DFT results

r2SCAN+D3(BJ) run on Bi4Sb2Te9 [C2/m], nanosheet, 2 layers finished: conduction band minimum below the vacuum level = 4.3 eV